Crystal & Space group & Theory & Theoretical band gap on the k-point mesh, which may exceed the true gap (0 if below 0.1 eV) [eV] \\
\hline
Ba3Ni2O5F2 & I4/mmm & DFT (r2SCAN) & 0.00 \\